{"compound": "monoclinic W4Se7S", "space_group": "Cm, no. 8", "system": "-3% biaxial strain in the (001) plane, other dimensions held", "method": "PBE0@PBE", "theoretical min. direct gap [eV]": 2.242}
{"compound": "tetragonal VNb2GeSi5", "space_group": "I4mm, no. 107", "system": "at 9 GPa", "method": "DFT-LDA", "electronic density of states near the Fermi level (within about 0.2 eV) [states/eV per atom]": 0.330}
{"compound": "monoclinic Ta2W2Ge3Si5", "space_group": "Pm, no. 6", "system": "+2.4% uniaxial strain along [001]", "method": "DFT (PBEsol)", "electronic density of states near the Fermi level (within about 0.4 eV) [states/eV per atom]": 0.267, "strain energy [meV atom⁻¹]": 10.41, "stress along the uniaxial loading direction (positive for tension) [GPa]": 9.321}
{"compound": "Mg2ZnO3", "space_group": "P-6m2", "system": "-0.5% biaxial strain in the (0001) plane", "method": "DFT-LDA", "electron effective mass [mₑ]": 0.29}